Calculated properties

## elementary step SiHCl* + * → SiCl* + H* on Ni(111)
optB88-vdW//rev-vdW-DF2 results
remark: not checked against measurements
ΔE_r (each adsorbed species calculated separately): -0.62 eV

## low-cristobalite SiO2 (101) facet terminated by single silanols at 4.9/nm², surface O atom (bonded to H and Si, and to Ga of the adsorbate; donating an H bond to O; 0.1 Å below the adsorbate-free surface's top heavy atom) beside the adsorbed product of the step O-H* + GaMe3 → O-GaMe2* + CH4, coverage = 0.61/nm2
HSE06 ΔSCF on r2SCAN+rVV10 geometries results
remark: its lab check passed, but had no case like this; the product may have lower forms
O 1s core-level binding energy (CLBE, from the surface's pre-adsorption vacuum level, aligned to one measured peak): 539.16 eV
O 1s relative binding energy (substrate line set to zero): 1.20 eV

## NH3_ads + I_ads → NH2_ads + HI_ads over MnP-type RhSi(011) with Si termination (cell axes b < a < c)
harmonic transition-state theory on r2SCAN+rVV10//rev-vdW-DF2 results
remark: the same calculation in rev-vdW-DF2 missed its lab check on barriers
log10 k_fwd (s⁻¹ per site, unit coverages) at 200 °C: -0.5
log10 k_fwd (s⁻¹ per site, unit coverages) at 300 °C: 2.0
log10 k_fwd (s⁻¹ per site, unit coverages) at 400 °C: 3.8
log₁₀(k_−1/s⁻¹), reverse step, per site with θ = 1 for each reacting adsorbate, T = 300 °C: 11.4

## amorphous Al2O3 surface at a coverage of 7.2 F atoms per nm², Al atom (in C2H6Al; bonded to 2 C, and to 2 F of the surface) of reacted AlMe3 (split into C2H6Al (on F) and CH3 (on Al)), coverage = 0.90/nm2
r2SCAN+rVV10 results
remark: one small patch, and a learned potential made the glass; the surface is metastable, as it has a lower form; other products may be lower
distance from Al to its nearest bonded C neighbour: 1.93 Å
longest Al–C bond length: 1.94 Å
shortest Al(adsorbate)–F(surface) bond length: 1.82 Å
maximum bond length r_max(Al–F_surf): 1.83 Å
perpendicular height above the outermost heavy atom of the adsorbate-free substrate: 0.6 Å

## CsCl-type IrAl(110) carrying a lone N adsorbate in every surface cell, in-plane cell area 101 Å²
LAK + Boltzmann transport results
remark: the same calculation in r2SCAN missed its lab check on pure metals; a wider cell would probably scatter more
diffuse scattering fraction 1 - p (0 for specular scattering): 0.354
direction-averaged (ρ − ρ_bulk)·d per surface of a thick film: 17.27 μΩ cm nm
Δρ·d per surface, thick-film limit, I ∥ [001]: 5.77 μΩ cm nm
Δρ·d per surface, thick-film limit, I ∥ [1-10]: 29.12 μΩ cm nm
diffuse scattering cross section per defect: 6.9 Å²
added resistivity × thickness versus the clean surface, scaled to one defect per nm²: 3.38 μΩ cm nm

## reaction of HCl(aq) with the low-k SiOCH model cluster Si(CH3)3-OSiH3 that cleaves the Si–O bond, 1 M pre-complexed etchant, +3 explicit H2O, direct reaction, no adduct formed
PBE0-D3(BJ)/SMD//B3LYP-D4 results
remark: this method missed its lab check
activation free energy at 25 °C (largest rise from the reactants or any earlier minimum): 95.3 kJ mol⁻¹
common logarithm of the transition-state theory (TST) rate per bond per second with 1 molar pre-associated etchant at 25 °C: -3.9

## unsupported (101) nanosheet comprising 8 cationic layers of orthorhombic Pca21-ZrO2, polar axis c, in-plane lattice relaxed, with areas as cut, with 1 × (OH⁻ added on the positive face and H⁺ added on the negative face) per 37 Å² cell
HSE06 on r2SCAN+rVV10 geometries results
remark: not checked against measurements
surface energy γ (mean of both faces, relative to the crystal and free H2O at 0 K): 1.07 J/m2
energy with respect to the bulk monoclinic (P21/c) phase and isolated H2O at 0 K: 371.9 meV per cation
bulk energy of the parent phase with respect to monoclinic P21/c bulk: 62.7 meV per cation

## C (Fd-3m), Si on C's site
DD-RSH-CAM results
stable dopant charge state q (the only one): 0.00 e

## NH2/NH-terminated amorphous Si3N4 (4.3 NH2/nm², 4.3 NH/nm²), reaction N-H* + Ru(tmm)(CO)3 → N-Ru(CO)3(tmm·H)* (Ru(tmm)(CO)3 = tricarbonyl(trimethylenemethane)ruthenium) at a full inhibitor layer of CF3COOH (bound by CF3COOH + NH2* → C2O2F3* + NH3; 3.4 per nm²), less one molecule per cell,, 1.16 nm² supercell, gas pressure 10 Pa
transition-state theory on HSE06-D3(BJ)//r2SCAN+rVV10 results
remark: not checked against measurements; from a constrained structure, not a true saddle; its edge-sharing tetrahedra may be unusually reactive; one patch of a glass that a learned potential made; the product can fall back, so it assumes a further step that takes 1 s; the slab has a lower form; the true top may be higher; with estimated vibrations
log10 of the net rate per site in s⁻¹ at 150 °C, ignoring competing reactions: -15.5
log10 of the net rate per site in s⁻¹ at 250 °C, ignoring competing reactions: -15.1
log10 of the net rate per site in s⁻¹ at 350 °C, ignoring competing reactions: -14.9

## P42/nmc tetragonal Hf0.5Zr0.5O2 containing 12.5% scandium and 12.5% tantalum on the metal sites, stress-free, Hf12Zr12Sc4Ta4O64 SQS supercell, one configuration
HSE06 on r2SCAN+rVV10 geometries results
remark: the same calculation in r2SCAN+rVV10 missed its lab check
energy relative to the polar orthorhombic Pca2_1 phase: 48.1 meV per formula unit

## Ta(NH2)F5(ads) → Ta(NH2)F4(ads) + F(ads) on ε-TaN(10-11) (N termination)
harmonic transition-state theory on optB88-vdW//rev-vdW-DF2 results
remark: the same calculation in rev-vdW-DF2 missed its lab check on barriers; a bond is so stretched that an adsorbate may be little more than its pieces; the path may not begin at the reactant's pose; the saddle is mainly another motion than the bond's breaking
log10 of the forward rate constant in s⁻¹ at 200 °C: 11.9
log10 of the forward rate constant in s⁻¹ at 300 °C: 12.1
log10 of the forward rate constant in s⁻¹ at 400 °C: 12.3

## rhodium aluminide (RhAl) (Pm-3m), (210) face, outer planes as cut: Rh/Al/Rh/Al at depths of 0.0/0.7/1.3/2.0 Å
rev-vdW-DF2 results
remark: not checked against measurements
surface energy γ (at mid-range chemical potentials): 2.57 J/m2
surface energy γ (Al-poor limit): 2.20 J/m2
surface energy γ (Al-rich limit): 2.95 J/m2

## anatase TiO2 with 1 Hf for Ti in 8 formula units, (001) film at -2% biaxial strain, space group P-4, the ideal anatase cell's axes a ≤ b, single domain at 0 K and fixed strain
r2SCAN+rVV10 with PBEsol's Born charges and ε∞ results
remark: this method missed its lab check
ΔD/(ε_0 ΔE) normal to the film between E = ±1 MV/cm: 24.9
out-of-plane induced polarization at 1 MV/cm: 2.12 μC/cm²
electrostatic energy density stored at 1 MV/cm along the film normal: 1.06 J/cm³

## amorphous Al2O3 between Mo(110) electrodes with 6.2 more O per nm², added N atom (bonded to 1 Al at 1.87 Å and 3 Mo at 2.01 to 2.11 Å; 1.3 Å outside the electrode's outer plane) at interstitial N (1.3 Å outside the electrode's outer plane) in a stack
PBEsol ΔSCF on r2SCAN geometries results
remark: atoms' shifts narrowly missed their lab check; one small model of the interface; the stack has a lower, rebuilt form; includes a wider rearrangement of the stack; the oxide's binding energies are probably too high
N 1s core-electron binding energy (CEBE) from the Fermi level, with one-line calibration to experiment: 396.81 eV

## SiBr2Cl adsorbed on Si-terminated t-MoSi2(112)
rev-vdW-DF2 results
remark: this method missed its lab check
reaction energy of formation from gaseous HCl, SiH4, HBr and H2: -3.56 eV

## surface reaction HCOOH_ads → HCO_ads + OH_ads on Rh(111) with a Cl precoverage of 6.0 × 10¹⁴ atoms/cm², slab area 1.01 × 10⁻¹⁴ cm² per cell
RPBE//rev-vdW-DF2 results
remark: the barrier may be too high, as the path starts above the reactants' lowest state; the reactant is unbound in this method, so this means little
activation barrier relative to the adsorbed reactant: 1.41 eV

## solid W(C5Me5)(C4H6)(NO) (C4H6 has SMILES C=CC=C), molecular crystal, space group P21/c, 4 formula units per primitive cell, hypothetical packing copied from the Mo analogue
rev-vdW-DF2 results
d_avg(W–N): 1.800 Å
d_avg(W–C): 2.312 Å
smallest intermolecular O–H separation: 2.40 Å
smallest intermolecular C–H separation: 2.69 Å
smallest intermolecular N–H separation: 2.63 Å

## Mo(CO)6 adsorbed on bare bixbyite In2O3(111), coverage 0.56 per nm², intact
HSE06-D3//r2SCAN+rVV10 results
remark: not checked against measurements; the gap nearly closes, so it's sensitive to the cell and method; a bond of the surface opens
E_ad (negative values indicate attraction to the surface): -1.23 eV

## molybdenum (Mo) (Im-3m), freestanding [100]-oriented nanowire, 1.01 nm in diameter,, periodic cell of 16 atoms, current parallel to the wire, at 300 K
PBEsol on rescaled r2SCAN geometries results
remark: not checked against measurements
ballistic conductance for a Fermi level shift of -0.2 eV: 9.98 G₀
ballistic conductance for a Fermi level shift of -0.1 eV: 13.0 G₀
ballistic conductance for a Fermi level shift of +0.1 eV: 12.5 G₀
ballistic conductance for a Fermi level shift of +0.2 eV: 16.1 G₀

## gas-phase reaction Ru(Me-amd)2(CO)2 → RuH(Me-amd)(CO)2 + CH3NC(CH3)NCH2, Me-amd: N,N'-dimethylacetamidinate
r2SCAN-D4//PBE0-D3(BJ) results
remark: not checked against measurements
298 K enthalpy of reaction: 199.9 kJ mol⁻¹

## OSG network (SiCOH) of composition Si32C16O48H32 whose bridging units are 25% CH2, reaction Si-C + NH3 → Si-NH2 + H-C of one molecule with one Si-C bond, reactant state with the molecule at one bond selected as typical: 1.87 Å long, 2 O and 2 C on the attacked Si, 2 H and 2 Si on the outgoing C, whose other bonds lie at 109°, 110° and 111° to it
r2SCAN+rVV10 results
remark: the glass is a bond-switching model
distance between the attacked Si and the leaving C: 1.87 Å
distance between the attacked Si and the N of the molecule: 4.24 Å
N(molecule)–H(transferred) distance: 1.02 Å
interatomic distance between the departing C and the migrating H: 3.65 Å

## oxidation of the Ge-Ge bond in the SiGe cluster model GeH(SiH3)2-GeH3 by aqueous H2O2, microsolvated by 3 additional waters, 1 mol/L etchant, concerted oxidation
LC-ωPBE-D3(BJ)/SMD//B3LYP-D4 results
remark: this method missed its lab check
free energy of the pre-reaction complex with respect to the isolated reactants at 25 °C: 28.3 kJ mol⁻¹
Gibbs energy of the transition state relative to the separated reactants (2 Ge-O bonds form, Ge-Ge breaks, O-O breaks and 4 H transfers, 25 °C): 216.2 kJ/mol
relative free energy of the product complex (PC) at 25 °C, with the sum of the isolated reactants set to zero: -315.5 kJ mol⁻¹

## metallic silver (Ag) (Fm-3m), freestanding [111]-oriented nanowire, 0.98 nm in diameter,, 31 atoms per unit cell
RPBE on rescaled r2SCAN geometries results
remark: this method missed its lab check on elements' work functions
work function: 3.88 eV

## normal Si-Si bond with added chlorine near the Si(001)/SiO2 interface in model 2, distance from interface 1 into the Si: 1.9 Å
TASK results
remark: one site in one model; one charge is only metastable; the passivant doesn't stay bonded at the defect; a lower state of another sort isn't counted; the same calculation in HSE06 missed its lab check
energy of the 0/-1 charge transition level above the valence-band maximum of silicon: -0.29 eV

## aqueous cleavage of the B-O bond of B(OH)2-OSi(OH)3 (a cluster model of borosilicate glass) by two HF, associative reaction path, 1 M etchant as a preformed complex, 3 added explicit waters
ωB97M-V/C-PCM//B3LYP-D4 results
remark: this method missed its lab check
activation free energy at 25 °C (largest rise from the reactants or any earlier minimum): 50.9 kJ mol⁻¹
common logarithm of the transition-state theory (TST) rate per bond per second with 1 molar pre-associated etchant at 25 °C: 3.9

## the reaction Mo((CH3)3CNH2)((CH3)3CN)N* → Mo((CH3)3CN)N* + (CH3)3CNH2* on Mo/N-terminated β-Mo2N(001)
rev-vdW-DF2 results
remark: this method missed its lab check
activation barrier relative to the adsorbed reactant: 1.05 eV

## elementary step C2H5* + * → CH3CH* + H* on Ru(10-15)
optB88-vdW//rev-vdW-DF2 results
remark: the same calculation in rev-vdW-DF2 missed its lab check
activation barrier relative to the adsorbed reactant: 0.43 eV

## SiI2OH* ⟶ SiIOH* + I* dissociation on the mixed Ru/Si-terminated (110) facet of RuSi (CsCl type)
rev-vdW-DF2 results
remark: this method missed its lab check
activation barrier relative to the adsorbed reactant: 0.16 eV

## amorphous indium gallium zinc oxide with an atomic ratio of In:Ga:Zn = 1:4:1, O atom (bonded to 2 In and 1 Zn; to 2 In, 1 Ga and 1 Zn without the defect; 3.10 Å from the defect) at interstitial H (charge -1; as a hydroxyl; nearest metals Ga at 2.4 Å, Ga at 2.4 Å, Ga at 2.5 Å, In at 2.7 Å and In at 2.9 Å)
LAK on r2SCAN geometries results
remark: such values missed their lab check; a learned potential made the glass; metals trap two of the electrons, and in HSE06 such forms are almost never as stable as charge +1; includes a lasting rearrangement of the glass
¹⁷O C_Q: 4.55 MHz

## breakdown of CH2C(CH)OH already adsorbed on iridium (111) into CH2COH* and CH*
r2SCAN+rVV10//rev-vdW-DF2 results
remark: not checked against measurements
ΔE_r (each adsorbed species calculated separately): -0.55 eV

## wurtzite-structure BeO with 16.7% of its cation sites occupied by Zn, zero external stress, random alloy modelled by one Be40Zn8O48 SQS, no domain walls
DFT (PBEsol) results
remark: not checked against measurements
33 component of the piezoelectric strain tensor d: 1.9 pm/V
31 component of the piezoelectric strain tensor d: -1.0 pm/V
15 component of the piezoelectric strain tensor d: -1.5 pm/V
piezoelectric strain coefficient d33,f of a laterally clamped film, along c: 1.33 pm/V

## one added water molecule (whole or as two hydroxyls) in amorphous InGaZnO4 (cooled at 3 K/ps), at a site beside a void where it rests at charge 0 as two hydroxyls, with O bonded to Ga at 1.92 Å, Zn at 1.96 Å, and O bonded to Ga at 1.92 Å, Zn at 2.06 Å, In at 2.28 Å
DD-PBE0 results
remark: a learned potential made the glass; not checked against measurements, and a related check on crystals missed; one site in one model
ΔE(molecule → 2 OH): -0.92 eV